Zr4S2Se3Te3 (space group P3m1) was studied in r2SCAN+rVV10, where its DOS near EF (about ±0.4 eV) equals 0.317 states/eV per atom.

Within PBE+SOC, a sheet of vanadium rhenium sulfide VReS₄ (cell parameters taken from MoReS₄) is found to have an ionization potential of 5.61 eV.

ZnCdSi₂O₆ (space group Cm) (-1.5% equibiaxial strain in (010)) was studied in DFT (PBEsol), where its calculated minimum direct band gap equals 1.637 eV.

Ga₂CO (space group R3̄m) was studied in TPSS, where its DOS near EF (about ±0.2 eV) equals 0.130 states/eV per atom.

Na4SnO3 (space group Cc) (-1.6% biaxial strain in the (100) plane) was studied in PBE0@PBE, where its calculated minimum direct band gap equals 3.579 eV.

ordered In₀.₇₅Ga₀.₂₅P (space group Cm) was studied in PET-MAD-S 1.6 (machine-learned potential), where its volume per atom equals 24.3 A^3/atom.

the hafnium tungsten oxide HfWO₄ (space group P4/mmm) was studied in HSEsol, where its calculated energy gap equals 0.00 eV.

ordered Ge₁.₅Si₁.₅N₄ (space group C2) (uniaxial strain ∥ [001]: -3%) was studied in DFT (PBEsol), where its volume per atom equals 10.3 A^3/atom.